DFT results

At the LDA level, Sr3Bi2O8 (R-3m, no. 166) shows an electron band mass of 0.25 mₑ.

According to HSE, Na2MoO2S2 (C2/c, no. 15) (remark: doubtful: it relaxed to a cell whose proportions differ from the given one's by over 8%) has a lowest q = 0 optical phonon frequency ν_opt (minus sign if imaginary) of 49.61 cm⁻¹.

According to r²SCAN, MgYCu2 (Fm-3m, no. 225) (cell parameters taken from MgYAu2) has an average nearest-neighbor distance of 2.986 angstrom and a mean bond length between the Cu site and its 8 nearest neighbours of 2.986 angstrom.

According to SevenNet-0 (machine-learned potential), YScCu2Ga2 (P-3m1, no. 164) (at p = 6 GPa) (remark: without LO-TO splitting) has an ω_max(Γ) of 218 cm⁻¹.

According to HSE06+D3(BJ), GeAsSe (Pnna, no. 52) has a calculated minimum direct energy gap of 2.497 eV.

At the PET-OMat-S (machine-learned potential) level, HfCu4Al3 (P4/mmm, no. 123) shows a lowest q = 0 optical phonon frequency ν_opt (minus sign if imaginary) of 63.00 cm⁻¹.

According to HSE, Al3GaS4Se2 (Cm) (on the lattice of Al3InS4Se2) has an average nearest-neighbor distance of 2.311 angstrom and a mean bond length between the Ga site and its 4 nearest neighbours of 2.373 angstrom.

At the PET-OMat-S (machine-learned potential) level, LaIrCu (P-6m2, no. 187) shows a second-order elastic constant C44 of 22.76 GPa, a Voigt-Reuss-Hill Poisson ratio ν_VRH of 0.406, a polycrystalline longitudinal sound velocity of 3.380 km/s, a polycrystalline transverse sound velocity of 1.346 km/s and a θD from elastic constants of 164.0 K.

At the HSE12s level, HfSeTe (P3m1, no. 156) (under biaxial strain of +3% in the (0001) plane) shows a calculated minimum direct energy gap of 1.516 eV.

At the MACE-MPA-0 (machine-learned potential) level, Pb2ZnSn3Se6 (C2/m, no. 12) shows a lowest q = 0 optical phonon frequency ν_opt (minus sign if imaginary) of -85.01 cm⁻¹.

At the GGA-PBEsol level, YAlF6 (Fm-3m) shows a Hill shear modulus of 42.86 GPa, an E_Hill of 112.1 GPa, a second-order elastic constant C11 of 247.6 GPa, a second-order elastic constant C12 of 22.42 GPa and a second-order elastic constant C44 of 19.42 GPa.

At the r2SCAN-L level, Hf4Ir4Bi3Sb (P-43m, no. 215) shows a formation energy of -0.71 eV per atom.

According to GAM, VGa (Cmcm, no. 63) (under biaxial strain of +1.5% in the (001) plane) (remark: without LO-TO splitting) has an ω_max(Γ) of 323 cm⁻¹.

According to GGA-PBEsol, GaAl6P7 (R3m, no. 160) has a formation energy of -0.55 eV per atom.

According to PET-OMAD-S (machine-learned potential), Sn4Ge3Pb2Si (R3m) (remark: doubtful: the cell and its end members may not have kept one structure) has an E_mix (ref. Sn4Ge3Si3 and Sn4Ge3Pb3, both R3m) of 50.03 meV atom⁻¹.

At the HSE level, LiCo2P2 (I4/mmm) shows a bulk modulus B of 162 GPa.

At the HSE level, Ir3Co2 (I4/mmm, no. 139) shows a net spin moment of 0.97 μB per atom.

At the PET-MAD-S 1.6 (machine-learned potential) level, magnesium germanium nitride (P3m1, no. 156) (-1% uniaxial strain parallel to [0001]) shows a strain energy per atom of 1.165 meV atom⁻¹ and a uniaxial stress (+ tensile, − compressive) of -3.030 GPa.

According to r²SCAN, YAgAu2 (I4/mmm, no. 139) has a density of 12.13 g cm⁻³, an average nearest-neighbor distance of 2.973 angstrom, a unit-cell edge length a of 4.855 angstrom, a c lattice constant of 6.863 angstrom and a mean bond length between the Ag site and its 12 nearest neighbours of 3.126 angstrom.

According to SevenNet-l3i5 (machine-learned potential), lithium metasilicate (Cc, no. 9) has a Hill shear modulus of 42.94 GPa, an E_Hill of 106.2 GPa, a Voigt-Reuss-Hill Poisson ratio ν_VRH of 0.236, a polycrystalline longitudinal sound velocity of 7.143 km/s, a polycrystalline transverse sound velocity of 4.198 km/s and a θD from elastic constants of 638.4 K.

At the GGA-PBEsol level, MgCd4Te5 (I-4) shows an electron band mass of 0.08 mₑ.

According to LDA, ZnSn3O4 (Pmm2) has a cell volume per atom of 16.6 A^3/atom.

According to GGA-PBEsol, FeCo4Zn3 (P4/mmm, no. 123) has a lowest q = 0 optical phonon frequency ν_opt (minus sign if imaginary) of 112.0 cm⁻¹.

At the GGA-PBEsol level, HfZrZn2 (P4/mmm, no. 123) shows a lowest q = 0 optical phonon frequency ν_opt (minus sign if imaginary) of 115.1 cm⁻¹.